DyNi₂Ge₂(100) (I4/mmm, #139), 4.0-Å-thick slab | PBEsol | vacuum work function: 4.25 eV
SrPt2Ge (P63/mmc), (11-20) surface, 10.8 Å film | PBEsol | vacuum work function: 3.92 eV